DFT results

Sc6As2Se3S in C2; PET-OMAD-S (machine-learned potential); bulk modulus B 88 GPa
Ag2PdSnF8 in P-1; DFT (PBEsol); bulk modulus B 27 GPa
Y6Rh5Pd in Cmmm, No. 65; PET-OMat-S (machine-learned potential); bulk modulus B 103 GPa
Ti3VN4 in Pm-3m, No. 221; DFT (PBEsol); bulk modulus B 308 GPa
LaPtGa3 in I4mm; MACE-MPA-0 (machine-learned potential); bulk modulus B 84 GPa
Ir4Bi4TeS3 in R3; PET-OMAD-S (machine-learned potential); bulk modulus B 130 GPa
BaMg5Ga2 in Immm, No. 71; PET-MAD-S 1.6 (machine-learned potential); bulk modulus B 37 GPa
Ni5Co2Cu4 in Cm; MACE-MPA-0 (machine-learned potential); bulk modulus B 172 GPa
TaWMo2C4 in P3m1, No. 156; DFT (PBEsol); bulk modulus B 364 GPa
Zr4ZnSb in P4/mcc, No. 124; PET-MAD-S 1.6 (machine-learned potential); bulk modulus B 99 GPa
Y2Sc6Sb7As in Imm2, No. 44; SevenNet-l3i5 (machine-learned potential); bulk modulus B 62 GPa
Hf4ZrCo5 in P4/mmm, No. 123; MACE-MPA-0 (machine-learned potential); bulk modulus B 139 GPa
ScAuGa in P-62m; HSE06 hybrid DFT; bulk modulus B 114 GPa
ScAu8Ag2 in C2/m, No. 12; DFT (PBEsol); bulk modulus B 154 GPa
Sr3CaPd4P4 in Pmm2; DFT (PBEsol); bulk modulus B 84 GPa
Mo3CoNi2Si3 in Imm2, No. 44; DFT (PBEsol); bulk modulus B 205 GPa